First-principles data

Q: What does PBEsol give for LiAlSi in F-43m (+2% biaxial strain in the (110) plane, other dimensions held)?
A: The computed Eg is 0.00 eV.

Task: estimate the PBE result for HgCs2O2 in I4/mmm.
Answer: computed Eg 2.26 eV

Task: estimate the HSE06 result for 4H-zinc(II) sulfide in P6_3mc.
Answer: computed Eg 3.51 eV
In the lab, ZnS (P63mc) shows a band gap of 3.85 eV (4H).

Q: What does GW (G0W0@PBE) give for β-silicon carbide (under 2 GPa)?
A: The computed Eg is 2.22 eV.
Experiment gives SiC (β (cubic, 3C), F-43m) at ambient pressure a band gap of 2.3 eV.

Q: What does PBEsol give for Ti2ZrN3 in P-3m1?
A: The computed Eg is 0.00 eV.

Task: estimate the GW (G0W0@PBE) result for GaAl2P3 in I-4m2.
Answer: computed Eg 2.24 eV

Task: estimate the HSE06 result for Al2InP2As in I-4m2.
Answer: computed Eg 2.25 eV

Q: What does PBE give for PtZrGe in F-43m?
A: The computed Eg is 1.17 eV.

Q: What does r²SCAN+SOC give for B2 LuMg in Pm-3m?
A: The computed Eg is 0.00 eV.

Task: estimate the HSE06 result for antifluorite beryllium carbide (+1.6% [111] uniaxial strain, lateral dimensions fixed).
Answer: computed Eg 1.90 eV

Q: What does r²SCAN give for fluorite-type strontium fluoride ((110)-plane biaxial strain: -0.75%)?
A: The computed Eg is 7.65 eV.

Q: What does HSE06@PBE give for hawleyite (cadmium(II) sulfide)?
A: The computed Eg is 2.02 eV.
Experiment gives it a band gap of 2.42 eV (sphalerite, 298 K).

Q: What does LDA give for AlSb in F-43m (at 2 GPa)?
A: The computed Eg is 1.10 eV.
Experiment gives AlSb (zincblende, F-43m) at ambient pressure a band gap of 1.65 eV.

Task: estimate the HSE06 result for ordered Cd0.5Zn0.5S in P-4m2.
Answer: computed Eg 2.56 eV

Q: What does r²SCAN give for NbNaS2 in P6_3/mmc (-1.5% [0001] uniaxial strain, lateral dimensions fixed)?
A: The computed Eg is 0.81 eV.

Q: What does vdW-DF2 give for ordered Al0.5In0.5N in R-3m?
A: The computed Eg is 1.06 eV.
Experimentally, Al0.5In0.5N (alloy, wurtzite, P63mc) has an optical gap of 2.56 eV (film, sputtered on sapphire, degenerate n-type 10^20-10^21 cm-3, Burstein-Moss shifted).